rock-salt BaSe (space group Fm-3m), at 1 GPa | GW (G₀W₀@LDA) | theoretical E$_{g}$^dir: 3.231 eV [measured: BaSe (NaCl structure, Fm-3m) at ambient pressure: smallest direct gap = 3.66 eV (2 K, at X)]
CdHg$_{2}$Zn$_{3}$Te$_{6}$ (space group Cm, No. 8) | PBE+D3 | theoretical E$_{g}$^dir: 0.242 eV
Rb$_{5}$Cl$_{4}$I (space group P4/mmm, No. 123), at 1.5 GPa | r2SCANh | theoretical E$_{g}$^dir: 5.313 eV
CdHgZn$_{2}$S$_{4}$ (space group P3m1, No. 156) | GGA-PBEsol | theoretical E$_{g}$^dir: 0.629 eV
mullite-type Bi$_{2}$Al$_{4}$O$_{9}$, +6.75% shear strain between [001] and [010] | GGA-PBEsol | theoretical E$_{g}$^dir: 2.691 eV
Ca$_{3}$S$_{2}$Se (space group P$\bar{6}$m2, No. 187) | HSE06@PBE | theoretical E$_{g}$^dir: 3.697 eV
MgCd2HgSe4 (space group Pmm2), +3% uniaxial strain along [010], other dimensions held | HSE06@PBE | theoretical E$_{g}$^dir: 1.122 eV
InS, 2D form | LDA | theoretical E$_{g}$^dir: 2.065 eV
K$_{2}$NaGaAs$_{2}$ (space group Ibam, No. 72) | HSE06@PBE | theoretical E$_{g}$^dir: 1.410 eV
tetragonal WO$_{3}$ (space group P4/nmm, No. 129) | PBE0@PBE | theoretical E$_{g}$^dir: 2.830 eV [measured: WO3 (P21/c): smallest direct gap = 3.5 eV (direct optical gap, photoelectrochemical)]
Na$_{4}$BrCl$_{3}$ (space group Pm$\bar{3}$m, No. 221), +3% biaxial strain in the (001) plane | HSE06@PBE | theoretical E$_{g}$^dir: 5.941 eV
ScGaAl$_{2}$N$_{4}$ (space group P3m1, No. 156) | GLLB-SC | theoretical E$_{g}$^dir: 5.086 eV
HfS$_{3}$, 2D form, +1.6% biaxial strain in its plane | HSE | theoretical E$_{g}$^dir: 2.069 eV
ZrSi2O6 (space group C222), at 6 GPa | LAK | theoretical E$_{g}$^dir: 5.407 eV
TlAg3Se2 (space group C2/m), -2.4% biaxial strain in the (001) plane, other dimensions held | HSE06@PBE | theoretical E$_{g}$^dir: 1.162 eV
α-Ga2O3 (space group R-3c), +1.6% biaxial strain in the (0001) plane | HSE06@PBE | theoretical E$_{g}$^dir: 4.177 eV [measured: unstrained Ga2O3 (α (corundum), R-3c): smallest direct gap = 5.3 eV]